Calculated properties

[r²SCAN] Sr2CoScAsO3 (P4/nmm), (001) surface, ending in O over Sr: isotropic part of the surface stress tensor (positive for tension) = 1.6 N/m